DFT results

formula & space group & case & method & remark & smallest eigenvalue of the on-site force-constant matrix of Cu [eV/Å²] & middle eigenvalue of the on-site force-constant matrix of Cu [eV/Å²] & on-site spring constant k$_{max}$ of copper in the direction of greatest stiffness [eV/Å²] \\
\hline
zinc-blende gallium antimonide & #216 & Cu at an interstitial site ($\mathrm{Cu_{i}}$), charge +1 & PBEsol & the host's gap nearly or wholly closes in this functional & 0.8 & 4.4 & 4.4 \\